Calculated properties

SrCu4Sn2 (I4/mcm), (101) surface, 11.2 Å film | DFT (PBEsol) | work function 3.93 eV